First-principles data

According to DFT-r2SCAN, the (010) surface of Zr2InC (Cmcm) has a work function of 4.59 eV.
At the DFT-r2SCAN level, LaTaO<sub>4</sub> (I4<sub>1</sub>/a) shows an energy gain on self-trapping of an excess electron of 0.72 eV, an energy of the self-trapped electron level below the conduction band edge of 1.78 eV and a depth of the small electron polaron state localised on tantalum of 1.78 eV.
At the the study of a defect (r2SCAN+rVV10, against HSE06's band edges) level, interstitial H in Se2S (C2) shows a mid-gap defect formation energy in the most favourable chemical-potential limit of 1.51 eV.
At the DFT-r2SCAN level, Ca3Ga2Te2O12 (I-42d) shows an atomic volume of 12.6 Å³ per atom.
According to DFT-r2SCAN, the (331) surface of MgZrNi4 (F-43m) (no spin) has a surface formation energy of 2.19 J/m2.
At the DFT-r2SCAN level, MgNb<sub>12</sub>PbSi<sub>4</sub>C<sub>6</sub> (P-6) shows a K<sub>0</sub> of 185 GPa.
At the DFT-r2SCAN level, LiBe2AlTe4 (I-42m) shows a G of 26 GPa and a tensile modulus of 65 GPa.
According to HSE06+D3, BiCuOI<sub>2</sub> (P4/nmm) has a net magnetization of 0.00 μ_B/atom.